{"formula": "pyrargyrite (silver thioantimonite)", "sg": "R3c", "xc": "HSE06", "calculated band gap [eV]": 1.9, "observed": "band gap = 1.8 eV (pyrargyrite)"}
{"formula": "Sr3SbCl3", "sg": "Pm-3m", "xc": "HSEsol", "calculated band gap [eV]": 2.3}
{"formula": "Li2Mn2OSe2", "sg": "I4/mmm", "xc": "r²SCAN", "calculated band gap [eV]": 1.4}
{"formula": "K3Ag3As2", "sg": "I-43m", "xc": "HSE06", "calculated band gap [eV]": 0.7}
{"formula": "SrBeO2", "sg": "I-42d", "xc": "DD-r2SCANH with spin-orbit coupling", "calculated band gap [eV]": 7.9}
{"formula": "VMnFeSi", "sg": "F-43m", "xc": "HSE06", "calculated band gap [eV]": 0.8}
{"formula": "As2O3", "sg": "R3m", "xc": "HSE06", "calculated band gap [eV]": 4.4, "observed": "As2O3 (monoclinic, P21/c): band gap = 4.0 eV"}
{"formula": "Na4Li11Nb5O20", "sg": "Pmn21", "xc": "HSE06", "calculated band gap [eV]": 6.6}